{"compound": "Ca3ZnAl3Sn2", "space_group": "P-62m, #189", "method": "DFT (PBEsol)", "elastic constant C33 [GPa]": 88.17, "elastic constant C44 [GPa]": 47.18, "Hill-averaged Poisson ratio": 0.226, "speed of sound (longitudinal, polycrystalline) [km s⁻¹]": 5.021, "polycrystalline transverse sound velocity [km s⁻¹]": 2.989, "Debye temperature from elastic wave velocities [K]": 348.2}
{"compound": "Cd3Hg2Se2Te3", "space_group": "R3m", "method": "DFT (PBEsol)", "average volume per atom [Å³/atom]": 31.9}